Relaxed structures from a DFT study of the Te vacancy at the Te core of the 30° Shockley partial in CdTe (F-43m)

They can include metastable forms and reference structures, such as a clean host or a free molecule. Learned potentials proposed many of the starting structures, and made any amorphous part.

The defect in the dipole's cell (Cd288Te287, charge +3, net moment 1 μB), relaxed in r2SCAN:
575
Lattice="24.8616 -22.7179 1.0841 23.4425 22.7179 -1.3517 0 0 18.5481" pbc="T T T"
Cd 33.179 11.851 -0.656
Cd 17.087 11.761 -0.56
Te 17.12 14.618 -0.554
Te 27.882 7.083 -0.458
Cd 22.484 7.988 -0.455
Cd 30.54 8.049 -0.527
Te 22.469 10.831 -0.49
Te 30.519 10.881 -0.545
Cd 25.145 11.781 -0.485
Te 25.158 14.624 -0.456
Cd 19.811 15.552 -0.47
Cd 27.827 15.577 -0.486
Cd 27.954 4.251 -0.366
Te 19.879 18.402 -0.383
Te 27.867 18.422 -0.404
Cd 22.567 19.366 -0.357
Te 30.874 -0.503 -0.132
Cd 25.523 0.469 -0.145
Cd 33.487 0.517 -0.134
Te 20.382 -4.262 0.145
Cd 23.047 -3.321 0.06
Cd 31.107 -3.341 0.1
Te 36.625 -4.205 0.195
Cd 36.602 -7.086 0.311
Cd 15.067 -3.205 0.31
Te 17.793 -8.065 0.391
Cd 39.333 -3.384 0.607
Te 9.741 -8.033 0.748
Cd 12.426 -7.107 0.659
Te 12.423 -4.258 0.806
Cd 7.088 -3.361 0.921
Te 39.601 -0.508 0.919
Te 47.606 -0.509 0.873
Cd 44.951 0.456 0.926
Te 7.241 -0.509 1.119
Cd 4.571 0.49 1.133
Te 4.88 3.318 1.32
Cd 7.567 4.293 1.344
Cd 39.956 4.374 1.33
Te 7.654 7.125 1.419
Te 39.931 7.179 1.416
Cd 10.368 8.003 1.512
Cd 37.241 0.761 1.568
Te 13.151 3.174 1.636
Te 37.255 3.516 1.64
Cd 34.534 8.121 1.633
Cd 13.07 11.803 1.624
Te 15.765 7.058 1.717
Te 34.531 10.939 1.655
Cd 15.811 4.216 1.765
Te 31.896 7.113 1.789
Cd 18.457 7.99 1.807
Te 18.444 10.838 1.765
Te 26.497 10.852 1.831
Cd 21.128 11.775 1.825
Cd 29.164 11.807 1.779
Te 21.152 14.621 1.849
Te 29.171 14.645 1.819
Te 21.253 3.289 1.921
Cd 31.931 4.289 1.867
Te 23.851 7.067 1.869
Cd 26.522 8.014 1.859
Cd 23.831 15.572 1.869
Cd 26.566 19.389 1.939
Cd 13.635 0.307 1.981
Te 29.302 3.292 1.961
Cd 23.928 4.229 1.958
Te 23.894 18.415 1.955
Te 18.768 -0.481 2.12
Cd 21.441 0.458 2.124
Te 26.858 -0.492 2.187
Te 34.875 -0.498 2.192
Cd 29.511 0.468 2.168
Cd 24.396 -18.449 2.447
Te 24.388 -4.26 2.388
Te 32.502 -4.257 2.429
Cd 19.007 -3.295 2.438
Cd 27.059 -3.323 2.368
Te 21.722 -19.435 2.521
Te 24.475 -15.617 2.53
Cd 27.151 -14.656 2.497
Te 27.183 -11.819 2.518
Cd 29.861 -10.872 2.527
Te 29.858 -8.03 2.483
Cd 24.467 -7.094 2.486
Cd 32.542 -7.113 2.532
Cd 35.192 -3.365 2.478
Cd 19.178 -14.625 2.638
Te 35.248 -11.86 2.593
Cd 21.831 -10.863 2.577
Te 21.792 -8.032 2.555
Te 37.948 -8.048 2.644
Te 16.352 -4.265 2.611
Te 19.154 -11.804 2.696
Cd 16.432 -7.092 2.683
Cd 40.645 -7.153 2.847
Cd 13.774 -10.876 2.858
Te 13.767 -8.049 2.94
Te 40.701 -4.289 2.925
Cd 43.413 -3.37 3.022
Cd 8.397 -7.13 3.085
Cd 11.029 -3.242 3.139
Te 8.41 -4.29 3.208
Te 43.604 -0.523 3.236
Cd 40.991 0.509 3.243
Te 11.168 -0.435 3.281
Te 3.281 -0.487 3.445
Cd 8.573 0.616 3.402
Cd 0.619 0.477 3.47
Te 41.189 3.313 3.629
Te 8.941 3.403 3.666
Cd 38.593 8.112 3.747
Cd 11.702 4.256 3.826
Te 11.702 7.094 3.858
Te 35.904 7.216 3.941
Cd 35.858 4.418 3.971
Cd 14.406 7.996 4.029
Te 14.411 10.852 3.96
Cd 33.175 11.846 3.986
Te 17.223 3.298 4.116
Te 19.82 7.078 4.141
Cd 30.534 8.045 4.11
Te 22.48 10.849 4.147
Te 30.515 10.877 4.092
Cd 17.101 11.777 4.081
Te 17.127 14.631 4.085
Cd 27.843 15.597 4.146
Te 33.286 3.324 4.191
Cd 19.904 4.244 4.229
Te 27.877 7.078 4.179
Cd 22.504 8.009 4.185
Cd 25.156 11.796 4.151
Te 25.173 14.637 4.181
Cd 19.819 15.558 4.17
Te 27.895 18.438 4.243
Te 25.288 3.289 4.289
Cd 27.947 4.244 4.272
Te 19.883 18.407 4.255
Cd 22.572 19.37 4.281
Te 14.929 -0.494 4.462
Te 22.797 -0.482 4.47
Te 30.878 -0.505 4.492
Cd 17.565 0.497 4.492
Cd 25.468 0.458 4.476
Cd 33.489 0.519 4.497
Cd 28.399 -18.438 4.729
Te 28.43 -4.263 4.691
Cd 23.017 -3.308 4.687
Cd 31.108 -3.342 4.733
Te 25.718 -19.41 4.757
Cd 20.432 -18.45 4.846
Te 28.491 -15.602 4.808
Cd 31.175 -14.651 4.829
Te 31.215 -11.808 4.844
Cd 25.842 -10.879 4.837
Te 25.821 -8.041 4.799
Cd 28.496 -7.103 4.795
Te 20.346 -4.25 4.759
Te 36.626 -4.204 4.833
Te 20.48 -15.623 4.938
Cd 23.156 -14.658 4.855
Te 23.166 -11.826 4.884
Cd 33.908 -10.888 4.903
Te 33.918 -8.029 4.858
Cd 20.438 -7.084 4.866
Cd 36.603 -7.085 4.947
Cd 15.026 -3.283 4.931
Cd 17.803 -10.842 5.009
Te 17.761 -8.013 5.012
Te 15.128 -11.787 5.165
Cd 39.334 -3.381 5.245
Cd 12.409 -7.116 5.262
Te 9.735 -8.043 5.395
Te 12.404 -4.288 5.36
Cd 7.112 -3.289 5.534
Te 47.6 -0.505 5.515
Te 39.601 -0.505 5.556
Cd 44.948 0.462 5.566
Te 7.281 -0.45 5.688
Cd 12.544 0.468 5.676
Cd 4.621 0.51 5.76
Te 4.872 3.338 5.962
Cd 7.56 4.303 5.986
Cd 39.956 4.367 5.964
Te 39.934 7.171 6.047
Te 7.649 7.137 6.072
Cd 37.237 0.757 6.203
Te 13.015 3.259 6.153
Cd 10.348 8.047 6.168
Te 37.254 3.513 6.275
Cd 34.537 8.119 6.269
Te 34.536 10.936 6.292
Cd 13.072 11.818 6.267
Cd 15.752 4.134 6.377
Te 15.742 7.002 6.355
Te 31.897 7.113 6.423
Cd 18.427 7.967 6.449
Te 18.438 10.821 6.405
Cd 29.168 11.815 6.414
Cd 31.933 4.29 6.502
Te 23.855 7.069 6.509
Cd 26.525 8.02 6.497
Te 26.501 10.857 6.468
Cd 21.121 11.767 6.463
Te 21.154 14.616 6.486
Te 29.179 14.653 6.455
Cd 23.833 15.572 6.503
Te 21.262 3.288 6.564
Te 29.305 3.291 6.595
Cd 23.937 4.232 6.602
Te 23.898 18.416 6.593
Cd 26.569 19.394 6.567
Te 26.866 -0.495 6.785
Te 34.869 -0.499 6.827
Cd 21.479 0.46 6.803
Cd 29.518 0.466 6.789
Te 18.808 -0.491 6.86
Te 24.386 -4.264 6.997
Cd 27.057 -3.326 6.995
Cd 24.398 -18.448 7.081
Cd 27.155 -14.656 7.131
Te 29.857 -8.03 7.12
Cd 24.47 -7.099 7.111
Te 32.499 -4.257 7.065
Cd 35.19 -3.365 7.114
Cd 19.014 -3.323 7.085
Te 21.721 -19.429 7.157
Te 24.476 -15.615 7.167
Te 27.183 -11.818 7.155
Te 35.242 -11.822 7.241
Cd 21.837 -10.87 7.204
Cd 29.863 -10.873 7.16
Te 21.796 -8.04 7.169
Cd 32.541 -7.114 7.167
Cd 19.181 -14.638 7.26
Te 19.161 -11.818 7.295
Te 37.949 -8.036 7.285
Cd 16.415 -7.058 7.332
Te 16.333 -4.223 7.287
Cd 13.777 -10.866 7.494
Cd 40.648 -7.146 7.485
Te 13.759 -8.04 7.562
Te 40.703 -4.283 7.564
Cd 8.398 -7.093 7.718
Cd 43.415 -3.366 7.659
Cd 11.129 -3.333 7.718
Te 8.447 -4.257 7.823
Te 43.603 -0.519 7.875
Cd 40.989 0.512 7.882
Te 11.263 -0.497 7.983
Cd 8.619 0.52 8.006
Te 3.293 -0.481 8.06
Cd 0.631 0.479 8.105
Te 8.915 3.338 8.299
Te 41.189 3.316 8.269
Cd 11.633 4.248 8.428
Cd 38.59 8.092 8.379
Te 11.69 7.088 8.494
Cd 35.855 4.408 8.607
Te 35.9 7.206 8.578
Te 14.409 10.84 8.595
Cd 33.172 11.84 8.617
Te 17.177 3.244 8.74
Cd 14.399 7.981 8.657
Cd 30.539 8.046 8.745
Te 30.513 10.877 8.728
Cd 17.096 11.773 8.716
Te 17.126 14.628 8.722
Te 33.282 3.318 8.828
Te 19.803 7.048 8.776
Te 27.882 7.083 8.816
Cd 22.486 7.995 8.819
Te 22.473 10.838 8.783
Cd 25.149 11.791 8.786
Te 25.172 14.633 8.817
Cd 19.817 15.557 8.803
Cd 27.842 15.596 8.776
Te 25.305 3.293 8.927
Cd 19.871 4.207 8.86
Cd 27.96 4.252 8.908
Te 19.883 18.406 8.891
Te 27.904 18.438 8.871
Cd 22.57 19.371 8.914
Te 22.901 -0.495 9.087
Te 30.867 -0.507 9.127
Cd 25.552 0.467 9.101
Cd 33.48 0.513 9.132
Cd 17.537 0.464 9.209
Te 28.424 -4.262 9.323
Cd 23.045 -3.325 9.314
Te 25.712 -19.408 9.396
Cd 28.39 -18.431 9.366
Te 25.814 -8.039 9.435
Cd 28.491 -7.105 9.432
Te 20.383 -4.284 9.38
Cd 31.103 -3.345 9.369
Cd 20.433 -18.444 9.484
Te 28.486 -15.596 9.451
Cd 23.156 -14.657 9.491
Cd 31.165 -14.634 9.47
Te 23.162 -11.823 9.521
Te 31.211 -11.795 9.487
Cd 25.84 -10.877 9.474
Te 33.915 -8.015 9.501
Cd 20.457 -7.115 9.494
Te 36.624 -4.198 9.471
Te 20.477 -15.616 9.574
Cd 17.817 -10.906 9.62
Cd 33.901 -10.87 9.554
Te 17.792 -8.083 9.594
Cd 36.603 -7.078 9.587
Cd 15.096 -3.45 9.721
Te 15.129 -11.809 9.791
Cd 12.407 -7.152 9.899
Cd 39.334 -3.379 9.883
Te 9.727 -8.05 10.024
Te 12.416 -4.324 10.017
Cd 7.123 -3.295 10.144
Te 15.087 -0.663 10.125
Te 47.605 -0.504 10.148
Te 39.6 -0.504 10.194
Cd 44.951 0.464 10.202
Te 7.287 -0.454 10.322
Cd 12.513 0.488 10.342
Cd 4.623 0.508 10.372
Te 4.865 3.334 10.6
Cd 7.549 4.3 10.597
Cd 39.954 4.37 10.604
Te 7.646 7.132 10.704
Te 39.929 7.174 10.69
Cd 37.234 0.755 10.841
Te 13.004 3.272 10.759
Cd 10.345 8.041 10.805
Te 37.253 3.511 10.913
Cd 34.532 8.106 10.907
Te 34.524 10.922 10.927
Cd 13.071 11.812 10.9
Cd 15.764 4.121 11.023
Te 15.74 6.988 10.986
Te 18.434 10.814 11.039
Cd 31.934 4.283 11.141
Te 23.856 7.079 11.143
Te 31.893 7.106 11.061
Cd 18.424 7.961 11.083
Cd 26.529 8.024 11.132
Te 26.499 10.86 11.104
Cd 21.117 11.762 11.098
Cd 29.167 11.815 11.051
Te 21.15 14.612 11.121
Te 29.177 14.654 11.09
Cd 23.827 15.569 11.135
Te 21.276 3.29 11.19
Te 29.306 3.289 11.234
Cd 23.945 4.246 11.232
Te 23.894 18.414 11.226
Cd 26.565 19.39 11.188
Te 19.035 -0.524 11.444
Te 26.869 -0.491 11.449
Cd 21.658 0.478 11.425
Cd 29.521 0.464 11.436
Te 34.865 -0.499 11.464
Te 24.392 -4.262 11.643
Cd 27.063 -3.324 11.633
Cd 24.4 -18.447 11.723
Te 32.495 -4.258 11.704
Cd 19.079 -3.35 11.719
Te 21.722 -19.426 11.795
Te 24.474 -15.613 11.807
Cd 27.153 -14.656 11.775
Te 27.18 -11.817 11.795
Cd 21.83 -10.873 11.844
Cd 29.859 -10.872 11.805
Te 21.792 -8.042 11.818
Te 29.853 -8.028 11.759
Cd 24.466 -7.098 11.752
Cd 32.538 -7.115 11.814
Cd 35.186 -3.365 11.753
Cd 19.178 -14.637 11.901
Te 19.152 -11.817 11.945
Te 35.241 -11.828 11.882
Te 37.948 -8.041 11.921
Te 16.49 -4.474 11.947
Cd 16.493 -7.283 11.97
Cd 13.773 -10.923 12.128
Cd 40.647 -7.149 12.121
Te 13.781 -8.101 12.176
Te 40.701 -4.286 12.2
Cd 43.413 -3.367 12.295
Cd 11.105 -3.318 12.323
Cd 8.403 -7.117 12.353
Te 8.444 -4.271 12.446
Te 43.604 -0.52 12.51
Cd 40.989 0.51 12.52
Cd 8.568 0.59 12.628
Te 3.296 -0.485 12.681
Te 11.179 -0.483 12.668
Cd 0.631 0.478 12.74
Te 41.187 3.314 12.906
Te 8.911 3.376 12.933
Cd 38.589 8.098 13.025
Cd 11.641 4.252 13.053
Te 11.697 7.083 13.133
Cd 35.857 4.409 13.246
Te 35.9 7.207 13.217
Te 14.408 10.836 13.229
Cd 14.409 7.979 13.287
Cd 33.175 11.841 13.256
Te 17.207 3.233 13.373
Te 19.806 7.056 13.41
Cd 30.54 8.045 13.382
Te 22.47 10.839 13.421
Te 30.515 10.877 13.363
Cd 17.097 11.769 13.351
Cd 25.146 11.787 13.423
Te 17.125 14.624 13.358
Cd 19.816 15.553 13.44
Cd 27.829 15.585 13.408
Te 15.236 -0.787 13.488
Te 33.284 3.32 13.468
Cd 19.888 4.219 13.486
Cd 27.958 4.251 13.545
Te 27.882 7.083 13.452
Cd 22.49 7.998 13.457
Te 25.16 14.63 13.453
Te 19.881 18.403 13.527
Te 27.875 18.43 13.508
Cd 22.568 19.367 13.549
Te 25.301 3.294 13.562
Te 22.895 -0.487 13.796
Te 30.873 -0.504 13.772
Cd 17.753 0.459 13.754
Cd 25.548 0.47 13.772
Cd 33.486 0.515 13.773
Te 25.718 -19.41 14.037
Cd 28.4 -18.439 14.012
Te 20.41 -4.282 14.047
Te 28.425 -4.259 13.965
Cd 23.068 -3.318 13.968
Cd 31.103 -3.341 14.008
Cd 20.43 -18.445 14.121
Te 28.488 -15.604 14.093
Cd 23.15 -14.656 14.129
Cd 31.171 -14.65 14.111
Te 31.212 -11.808 14.127
Cd 25.834 -10.875 14.112
Te 25.812 -8.037 14.074
Te 33.915 -8.035 14.142
Cd 20.463 -7.112 14.149
Cd 28.488 -7.101 14.07
Te 36.622 -4.205 14.107
Te 20.473 -15.618 14.214
Te 23.157 -11.823 14.162
Cd 33.907 -10.895 14.206
Cd 36.599 -7.086 14.224
Cd 17.824 -10.93 14.294
Te 17.81 -8.109 14.317
Cd 15.201 -3.503 14.277
Te 15.125 -11.803 14.448
Cd 13.111 0.69 14.401
Cd 12.445 -7.199 14.5
Cd 39.331 -3.382 14.52
Te 12.481 -4.347 14.567
Te 9.741 -8.044 14.664
Cd 7.093 -3.348 14.747
Te 39.6 -0.507 14.832
Te 47.604 -0.507 14.782
Cd 44.95 0.462 14.837
Te 7.283 -0.489 14.938
Cd 4.597 0.487 15.005
Te 4.885 3.315 15.247
Cd 39.954 4.366 15.242
Cd 7.566 4.303 15.256
Te 39.931 7.17 15.33
Te 13.056 3.264 15.392
Te 7.652 7.126 15.355
Cd 37.237 0.755 15.482
Cd 10.371 7.981 15.48
Cd 34.536 8.117 15.544
Cd 13.066 11.802 15.537
Te 37.253 3.511 15.553
Te 15.745 6.996 15.619
Te 34.533 10.936 15.565
Cd 15.835 4.136 15.677
Te 31.897 7.114 15.699
Cd 18.431 7.964 15.724
Te 18.433 10.815 15.677
Te 26.491 10.849 15.741
Cd 21.117 11.763 15.739
Cd 29.16 11.79 15.689
Te 29.145 14.631 15.726
Te 21.258 3.289 15.829
Cd 31.935 4.291 15.779
Te 23.85 7.067 15.779
Cd 26.522 8.012 15.77
Te 21.147 14.611 15.76
Cd 23.826 15.566 15.777
Cd 26.554 19.395 15.837
Te 29.307 3.294 15.872
Cd 23.934 4.231 15.868
Te 23.888 18.411 15.864
Te 26.881 -0.491 16.103
Te 34.867 -0.5 16.105
Cd 21.527 0.47 16.094
Cd 29.53 0.47 16.081
Te 18.871 -0.496 16.16
Te 24.401 -4.264 16.298
Te 32.496 -4.256 16.341
Cd 19.076 -3.322 16.35
Cd 27.07 -3.324 16.28
Te 21.718 -19.428 16.433
Cd 24.394 -18.446 16.358
Te 24.469 -15.614 16.443
Cd 27.146 -14.653 16.408
Te 27.175 -11.816 16.431
Cd 29.854 -10.871 16.437
Te 29.851 -8.027 16.394
Cd 24.474 -7.098 16.396
Cd 32.536 -7.113 16.445
Cd 35.187 -3.366 16.389
Te 35.249 -11.877 16.529
Cd 21.834 -10.871 16.489
Te 21.801 -8.041 16.47
Cd 19.183 -14.649 16.55
Te 19.164 -11.831 16.61
Te 37.946 -8.051 16.556
Cd 16.45 -7.169 16.622
Te 16.445 -4.344 16.623
Cd 13.773 -10.869 16.776
Cd 40.644 -7.155 16.757
Te 40.7 -4.291 16.836
Te 13.755 -8.04 16.854
Cd 43.412 -3.371 16.931
Cd 8.362 -7.162 16.992
Cd 11.119 -4.044 16.955
Te 8.365 -4.298 17.088
Te 43.605 -0.524 17.145
Cd 40.991 0.509 17.156
Te 3.292 -0.484 17.33
Cd 8.027 0.721 17.325
Cd 0.624 0.476 17.375
Te 41.189 3.313 17.545
Te 8.97 3.32 17.575
Cd 38.59 8.106 17.658
Te 11.716 6.932 17.784
Cd 11.78 4.052 17.855
Cd 35.856 4.414 17.883
Te 35.901 7.213 17.854
Cd 14.39 7.957 17.927
Te 14.399 10.818 17.864
Te 17.181 3.229 18.037
Te 19.804 7.039 18.046
Te 14.61 -0.561 18.081
Te 33.284 3.322 18.105
Cd 19.863 4.192 18.132
Te 25.296 3.293 18.199
Te 22.866 -0.491 18.414
Cd 17.251 0.372 18.357
Cd 28.392 -18.441 18.645
Te 28.429 -4.261 18.61
Te 25.714 -19.412 18.669
Te 28.483 -15.606 18.722
Cd 31.157 -14.638 18.747
Te 25.816 -8.037 18.719
Cd 28.493 -7.102 18.71
Cd 20.431 -18.448 18.763
Cd 23.152 -14.656 18.77
Te 23.161 -11.823 18.805
Te 31.21 -11.8 18.757
Cd 25.837 -10.875 18.752
Cd 33.905 -10.884 18.824
Te 33.916 -8.028 18.77
Cd 20.455 -7.092 18.785
Te 20.477 -15.62 18.863
Cd 17.816 -10.89 18.929
Te 15.127 -11.793 19.078
